AlB₃As₄ in Imm2, no. 44; PBE+D3(BJ); cell volume per atom 19.0 A^3/atom
CuPt-ordered Ga₀.₅Al₀.₅As; r²SCAN; orientationally averaged effective hole mass (harmonic average) 0.180 mₑ